Within r2SCAN, Ta6WRu3 (#11) is found to have a mean Bader charge on tantalum atoms of 0.76 e, a mean Bader charge on tungsten atoms of -0.81 e and a mean Bader charge on ruthenium atoms of -1.25 e. (NH3OH)2SiF6·2H2O (#15) was studied in r²SCAN+rVV10 shifted to the HSE06 gap, where its absorption threshold for vertical transitions at α = 1 μm⁻¹ equals 8.86 eV, its calculated absorption onset energy minus bandgap equals 0.30 eV, its absorption threshold for vertical transitions at α = 10 μm⁻¹ equals 9.67 eV, its direct optical absorption coefficient α at λ = 589 nm equals 0.00 per μm and its ideal solar conversion efficiency of a 0.5 micron thick PV cell without phonon-assisted absorption equals 0.0 %. Tl4HgBr6 (P4/mnc) was studied in r²SCAN+rVV10, where its m*_DOS (electrons) equals 0.82 m0, its effective density of states at the conduction band edge at room temperature equals 1.9e+19 per cm³, its energy offset of the second conduction band from the first equals 0.31 eV, its mh equals 0.69 m0, its mh* (DOS) equals 0.70 m0 and its Nv at room temperature equals 1.5e+19 per cm³. PmTb3N4 (#13) was studied in HSE06 (remark: 4f levels left out), where its calculated band gap Eg equals 0.7 eV. Within r²SCAN+rVV10 shifted to the HSE06 gap, RbHg2RuBr8 (#2) is found to have a calculated absorption onset energy minus bandgap of 0.18 eV, an absorption threshold for vertical transitions at α = 10 μm⁻¹ of 3.24 eV, a direct optical absorption coefficient α at λ = 589 nm of 1.3 per μm and an ideal solar conversion efficiency of a 0.5 micron thick PV cell without phonon-assisted absorption of 12.0 %. Within r²SCAN+rVV10, Rb2AgSrCl5 (#36) is found to have a m*_DOS (electrons) of 0.47 m0, an effective density of states at the conduction band edge at room temperature of 8e+18 per cm³, an energy offset of the second conduction band from the first of 0.70 eV, a mh of 2.9 m0, a mh* (DOS) of 4.0 m0 and a Nv at room temperature of 2e+20 per cm³. Within r²SCAN+rVV10, BiSn3Se6 (#11) is found to have a ρλ product along the least favorable axis of 231 ×10⁻¹⁶ Ω m². Cs3Ca2PbI9 (#164) was studied in r²SCAN+rVV10, where its mean atomic volume equals 47 Å³ per atom. Within r2SCAN, Ba7H12Cl2 (#174) is found to have a conduction-band effective mass parallel to the ab plane of 6.5 m0 and an electron effective mass me* along the c direction of 0.70 m0. Pb2Mo(PO4)(P2O7) (#14) was studied in r²SCAN+U shifted to the HSE06 gap, where its absorption threshold for vertical transitions at α = 1 μm⁻¹ equals 4.09 eV, its calculated absorption onset energy minus bandgap equals 0.12 eV, its absorption threshold for vertical transitions at α = 10 μm⁻¹ equals 5.36 eV, its direct optical absorption coefficient α at λ = 589 nm equals 0.00 per μm and its ideal solar conversion efficiency of a 0.5 micron thick PV cell without phonon-assisted absorption equals 0.0 %. Within HSE06, AgNi5Se8 (#216) is found to have a magnitude of the largest Ni magnetic moment within atomic spheres of 1.23 Bohr magnetons and a magnitude of the largest Se magnetic moment within atomic spheres of 0.15 Bohr magnetons. Ni3SiP (Pmc21) was studied in r2SCAN, where its Drude plasma energy ħΩ_p equals 4.18 eV, its rms band velocity at the Fermi level equals 4.67 ×10⁵ m/s, its resistivity–mean free path product (ρλ) equals 14.4 ×10⁻¹⁶ Ω m², its ħω_p,min equals 2.90 eV, its max. plasma freq. equals 5.06 eV and its resistivity × MFP along the best axis equals 10.5 ×10⁻¹⁶ Ω m². Ta3InB2 (#194) was studied in r2SCAN, where its average QTAIM atomic volume of Ta equals 14.0 Å³, its average QTAIM atomic volume of In equals 23.5 Å³ and its average QTAIM atomic volume of B equals 12.1 Å³. La2Zn4In3Al (#115) was studied in r2SCAN, where its lanthanum 5d occupation number per atom equals 2.4, its occupied La 5d band center relative to the Fermi level equals -2.01 eV, its lanthanum 4f occupation number per atom equals 0.1, its occupied La 4f band center relative to the Fermi level equals -1.39 eV, its zinc 3d occupation number per atom equals 9.9 and its occupied Zn 3d band center relative to the Fermi level equals -7.56 eV. Within r2SCAN, MgNiRh2B (#123) is found to have a μ0M of 0.16 T and an electron spin polarisation at εF of -71 %. Na2PaUO6 (#14) was studied in r2SCAN, where its μ0M equals 0.082 T. Fe3GaSn2 (P6/mmm) was studied in r2SCAN, where its real part of the dielectric constant at a wavelength of 633 nm equals 10 and its imaginary permittivity ε″ at 633 nm equals 23. RhPt (#123) was studied in r2SCAN, where its ρλ product along the least favorable axis equals 3.44 ×10⁻¹⁶ Ω m². Ba3Mn2TiO9 (P63/mmc) was studied in r²SCAN+U, where its distance to the convex hull equals 4 meV per atom and its mass density equals 6.22 g cm⁻³. MgCu2Au2 (C2/m) was studied in r2SCAN (remark: metallic, and in good metals electrons carry most of the heat), where its ratio of bulk to shear moduli (K/G) equals 3.62, its longitudinal wave velocity equals 3.78 km/s, its shear sound velocity equals 1.70 km/s, its average elastic wave velocity vm equals 1.92 km/s, its Debye temperature equals 231 K and its glass limit of κ_lat equals 0.66 W/(m K). Within r2SCAN, LiBiZnO4 (Imma) is found to have an oxygen 2p occupation number per atom of 5.1 and a mean energy of the filled oxygen 2p states measured from the valence band edge of -2.65 eV. Within r²SCAN+rVV10, Ra2Ca2Sb2O (#139) is found to have a ΔE(VB1–VB2) of 0.00 eV. Within r²SCAN+rVV10, ZrSnSe2S2 (#31) is found to have an elastic shear modulus of 18.8 GPa, a Young's modulus of 47.3 GPa, a ν of 0.26, a mass density of 4.79 g cm⁻³, a B of 25.3 GPa and a universal elastic anisotropy index of 4.4. MgSi(BO3)2 (#148) was studied in r2SCAN, where its ΔE(VB1–VB2) equals 0.00 eV. Within r2SCAN, TiTaNi (#69) is found to have a σ_abs/V for a small spherical nanoparticle in water at λ = 400–700 nm of 13 μm²/μm³ and a σ_abs/V for a small spherical nanoparticle in water at λ = 700–1350 nm of 3.7 μm²/μm³. Sc2CBr2 (R-3m) was studied in HSE06, where its calculated smallest valence-to-conduction band separation at the same k-point equals 2.01 eV and its calculated band gap with SOC equals 1.43 eV. Tl3IBr2 (#164) was studied in HSE06, where its calculated smallest valence-to-conduction band separation at the same k-point equals 2.64 eV, its calculated band gap with SOC equals 2.33 eV and its calculated lowest direct bandgap including spin-orbit interaction equals 2.33 eV. Within r²SCAN+rVV10, KTl2TbBr6 (#146) is found to have a conduction-band effective mass parallel to the ab plane of 2.5 m0 and an electron effective mass me* along the c direction of 1.1 m0. Within r²SCAN+U, Na3NpF8 (I4/mmm) is found to have a calculated band gap Eg of 1.6 eV. Cs3LaF7 (#8) was studied in r2SCAN, where its fluorine 2p occupation number per atom equals 5.6 and its mean energy of the filled fluorine 2p states measured from the valence band edge equals -0.94 eV. CaLaPdPt (#216) was studied in r2SCAN, where its DOS at EF equals 0.53 per eV per atom. Mg2RhSn (#194) was studied in r2SCAN, where its formation energy from the elements equals -0.5 eV per atom.